| compound | case | theory | remark | C_Q(¹⁷O) [MHz] |
|---|---|---|---|---|
| low-density non-crystalline InGaZnO4 (mass density 5.24 g/cm³) | O atom (bonded to 2 In, 1 Ga and 1 Zn; 3.66 Å from the defect) at an O vacancy (charge +2; the missing O was bonded to 2 In and 1 Ga; nearest metals In at 2.4 Å, Ga at 2.5 Å, In at 2.6 Å, Ga at 3.2 Å and In at 3.4 Å) | HSE06 on r²SCAN geometries | such values missed their lab check; a learned potential made the glass | -4.49 |